Simulation summary

- Al2BAs3 (I-4m2, No. 119): GW (G0W0 from PBE) theoretical band gap 1.47 eV